(103)-oriented tetragonal intermetallic Sr₂La surface (P4/nmm, #129) by r2SCAN meta-GGA → electron work function 2.88 eV
orthorhombic Cu₂ZnTi₂Ta₂O₁₂ (Pnnn, #48) by HSE06, on the structure from r2SCAN+U, of the electrons alone, at long wavelengths → RI 2.320, Δn 0.067
trigonal ZnGa₃ON₃ (P3m1, #156), temperature: 300, grain: 20 by r2SCAN meta-GGA → lattice thermal conductivity along the most conductive direction at 300 K (BTE, r2SCAN) 87.61 W/(m K), mean κ_lat at 300 K with no phonon–isotope scattering (r2SCAN phonon BTE) 85.50 W/(m K), 4-phonon to total scattering rate ratio for heat-carrying modes (phonon BTE, r2SCAN, 300 K) 5.7 %, thermal-conductivity-weighted median phonon mean free path at 300 K from r2SCAN BTE calculations 379.0 nm, a-axis lattice thermal conductivity at 300 K (r2SCAN, phonon BTE) 87.61 W/(m K), phonon thermal conductivity along b at 300 K from r²SCAN Boltzmann transport calculations 87.61 W/(m K)
monoclinic Y₃Sn₂SbTe₈ (C2/m, #12) by HSE06 hybrid DFT → calculated electronic band gap 1.49 eV
tetragonal Cu₁₂ZnAl₂GeS₁₆ (I4̄2m, #121) by r2SCAN meta-GGA → average volume per atom 17.9 Å³/atom
Cs2CdSiSe4 (Fddd) by r2SCAN+rVV10 → theoretical density 4.34 g/cm3, atomization energy per atom 3.36 eV atom⁻¹
orthorhombic Sc₂NbB₅ (scandium niobium boride) (Cmcm, #63), spin-orbit: if heavy by r2SCAN meta-GGA → ρ_ph(300 K) along the best-conducting direction (r2SCAN, SOC-corrected where applicable) 10.04 micro-ohm cm, ratio of worst-direction to best-direction resistivity in r2SCAN, after any SOC correction 3.71, ρ_ph(77 K) from Ziman's resistivity formula 0.65 micro-ohm cm, (1/ρ)(dρ/dT) of the phonon-limited resistivity at 300 K in r2SCAN with any SOC correction 0.530 % per K, Drude relaxation time at 300 K (r2SCAN, with any spin-orbit correction) 17.2 fs, ħω_p (r2SCAN, incl. any SOC correction) 4.14 eV
(110)-oriented orthorhombic PrRe₂SiC surface (Cmcm, #63) by r2SCAN meta-GGA → surface energy σ 2.13 J m-2
orthorhombic Tl₂Cd₃Te₄ (thallium cadmium telluride) (Pnma, #62), temperature: 300 by Boltzmann equation in PET-MAD, on a structure that the potential relaxed and DFT didn't → mean frequency-normalised phonon linewidth at 300 K from MLIP-based Boltzmann transport 13.28 %
tetragonal ordered Ge₀.₅Si₀.₅O₂ (I4̄, #82) by r2SCAN meta-GGA → total magnetic moment per atom 0.00 Bohr magnetons per atom
(001)-oriented monoclinic ZnAlNOF₆ surface (C2/m, #12) by r2SCAN meta-GGA → ionisation energy 7.61 eV
Hf2ReB2 (P4/mbm), (301) surface by DFT (PBEsol) → surface energy σ 3.47 J m-2